Calculated properties

AlAsGaP (P3m1) / GGA-PBEsol / calculated largest Eg near the Fermi energy: 1.013 eV / calculated energy separation between the highest filled and lowest empty states: 1.013 eV
CsMnSb (P4/nmm), substitutional bismuth impurity at the antimony site, substituted fraction x = 1/8 / HSE / calculated largest Eg near the Fermi energy: 1.396 eV / calculated energy separation between the highest filled and lowest empty states: 1.396 eV / M_tot per cell: 0.000 Bohr magnetons / largest local spin magnetic moment μ_spin: 4.331 Bohr magnetons
NbSe4Tl3 (I-43m), substitutional tantalum impurity at the niobium site, substituted fraction x = 1/4 / GGA-PBE / calculated largest Eg near the Fermi energy: 2.127 eV / calculated energy separation between the highest filled and lowest empty states: 2.127 eV
Cd3MgO8Zn4 (P3m1), neutral magnesium-on-zinc antisite (site 2 of 2), 32 atoms/cell / HSE06@PBE / calculated largest Eg near the Fermi energy: 2.132 eV / calculated energy separation between the highest filled and lowest empty states: 2.132 eV
AlInN3Sc (P3m1), neutral aluminum-on-indium antisite, 24 atoms/cell / HSE / calculated largest Eg near the Fermi energy: 2.792 eV / calculated energy separation between the highest filled and lowest empty states: 2.792 eV
GaInSe2, substitutional cadmium impurity at the indium site in a sheet, Cd doping level: 25% / PBE+D3(BJ) (remark: doubtful: the moment doesn't fit the electron count, so bands are partly filled on this k-mesh) / calculated largest Eg near the Fermi energy: 1.073 eV / calculated energy separation between the highest filled and lowest empty states: 0.000 eV
AlIn3Mg2O8 (R-3m) / HSE / calculated largest Eg near the Fermi energy: 3.767 eV / calculated energy separation between the highest filled and lowest empty states: 3.767 eV
C5HfSi4 (I-4) / PBE0 / calculated largest Eg near the Fermi energy: 3.293 eV / calculated energy separation between the highest filled and lowest empty states: 3.293 eV
Mg3O5Zn2 (R-3m) / HSE03 / calculated largest Eg near the Fermi energy: 4.020 eV / calculated energy separation between the highest filled and lowest empty states: 4.020 eV
BaMg2Bi2 (P-3m1), neutral Bi vacancy, under +1.5% of biaxial strain in the (0001) plane, 30-atom cell / GGA-PBE / calculated largest Eg near the Fermi energy: 0.659 eV / calculated energy separation between the highest filled and lowest empty states: 0.000 eV
SeTeZn2 (R3m) / r²SCAN / calculated largest Eg near the Fermi energy: 1.041 eV / calculated energy separation between the highest filled and lowest empty states: 1.041 eV; vs measured: ZnSe0.5Te0.5 (alloy, F-43m): band gap = 2.3 eV
scandium chromite (R3c), neutral scandium-on-chromium antisite, 40 atoms/cell / GGA-PBE / calculated largest Eg near the Fermi energy: 1.445 eV / calculated energy separation between the highest filled and lowest empty states: 1.445 eV